First-principles data

- cubic BaF2(110)/monolayer MoTe2 interface: r²SCAN+rVV10 (remark: this method missed its lab check) film ε∞,zz (z along the surface normal) 2.30
- P42/nmc HfO2(100), distorted by relaxation, on monolayer InSe: r²SCAN+rVV10 (remark: this method missed its lab check) film ε∞,zz (z along the surface normal) 4.88